According to GGA-PBEsol, the band of the antisymmetric C-H stretch of CH3 bonded to N (the higher in wavenumber of 2 such; 2 modes per cell) at the reacting site after the step O-Mo(NMe2)3* → O-MoH(NMe2)2* + MeN=CH2 (earlier: Mo(NMe2)4 binds at O-H and loses NMe2 as HNMe2) on α-cristobalite SiO2(101) with 4.9 single silanols per nm² (1.6 nm² cell) (remark: such values missed their lab check in r2SCAN+rVV10; the product may have lower forms) has an intensity-weighted mean harmonic frequency of 3056 cm⁻¹.